Crystal; Symmetry; Theory; Result
Ba2OTe; P4/nmm; r2SCAN; "volumetric mass density 5.37 g/cm^3; decomposition energy ΔEd (compound minus competing phases) -46 meV per atom; E_coh 4.78 eV per atom"
La2Al; I4/mcm; r2SCAN; "volumetric mass density 5.64 g/cm^3; E_coh 4.08 eV per atom; total density of states (TDOS) at EF 0.99 per eV per atom"